DFT results

* the gas-phase dissociation W(vinyl)Cl5 → W(vinyl)Cl4 + Cl: r²SCAN-D4//ωB97X-D3(BJ) (remark: not checked against measurements) 0 K bond dissociation energy 2.17 eV
* gas-phase dissociation tBuNHNH2 → tBu + N2H3, parent molecule: tert-butylhydrazine: CCSD(T)//ωB97X-D3(BJ) (remark: not checked against measurements) 0 K bond dissociation energy 2.82 eV